Computed values

formula & case & functional & remark & upper bound of the ALD temperature window, 50–400 °C scan [°C] \\
\hline
Rh thermal ALD process Rh(CH$_{2}$CHCH$_{2}$)(CO)$_{2}$/O$_{2}$/H$_{2}$ on Rh(111) & doses: 10 Pa for 2 s then 100 Pa for 10 s then 100 Pa for 10 s, with 5 s purges & a mean-field microkinetic model on r2SCAN+rVV10//rev-vdW-DF2 (worse than guessing on published processes) & this model missed its lab check; depends on steps whose barriers are unknown; the model has no sink for the precursor's carbon, so any that stays limits growth; no sign that the precursor is stable; the slab's lower magnetic state isn't used & 250 \\